Compound	Symmetry	Functional	Remark	Result
SrCu4Ag	R3m	HSE06	-	D(E) averaged from about 0.4 eV below to about 0.4 eV above EF 0.326 states/eV per atom; shear modulus (VRH average) 18.90 GPa; Hill Young's modulus EH 51.19 GPa; highest zone-center phonon frequency of the computed cell 227.2 cm-1; isotropic Poisson ratio (VRH) 0.354; speed of sound (longitudinal, polycrystalline) 3.449 km s⁻¹
Fe2Al	P-3m1	HSEsol	-	D(E) averaged from about 0.4 eV below to about 0.4 eV above EF 0.265 states/eV per atom; spin polarisation near the Fermi level -4.51 %; largest on-site spin moment 2.823 μB
MgCd2Ir9	Imm2	HSE12	-	D(E) averaged from about 0.4 eV below to about 0.4 eV above EF 0.376 states/eV per atom; mixing enthalpy with respect to Imm2 MgIr3 and Imm2 CdIr3 -7.084 meV per atom
Nb2CrCN2	Pm	AM05	-	D(E) averaged from about 0.4 eV below to about 0.4 eV above EF 0.368 states/eV per atom
Sc3SiTe2	C2/m	PBEsol	doubtful: it relaxed to a cell whose proportions differ from the given one's by over 8%	D(E) averaged from about 0.4 eV below to about 0.4 eV above EF 0.403 states/eV per atom; highest zone-center phonon frequency of the computed cell 348.8 cm-1
Zr2STe3	Cm	HSE06+D3(BJ)	-	D(E) averaged from about 0.4 eV below to about 0.4 eV above EF 0.122 states/eV per atom
fluorite-type CoSi2	Fm-3m	HSE06	-	D(E) averaged from about 0.4 eV below to about 0.4 eV above EF 0.218 states/eV per atom
PtPd2	P-3m1	PBEsol	-	D(E) averaged from about 0.4 eV below to about 0.4 eV above EF 1.626 states/eV per atom
ScAgAl	Amm2	r2SCAN+rVV10	-	D(E) averaged from about 0.4 eV below to about 0.4 eV above EF 0.633 states/eV per atom
Nb3Pd	Cmmm	LDA	-	D(E) averaged from about 0.4 eV below to about 0.4 eV above EF 0.898 states/eV per atom
Li2ScMnSe4	P2/m	LDA	-	D(E) averaged from about 0.4 eV below to about 0.4 eV above EF 0.254 states/eV per atom; spin polarisation near the Fermi level 71.06 %; largest on-site spin moment 3.630 μB
TaN	P63/mmc	r2SCAN	-	D(E) averaged from about 0.4 eV below to about 0.4 eV above EF 0.258 states/eV per atom; highest zone-center phonon frequency of the computed cell 602.0 cm-1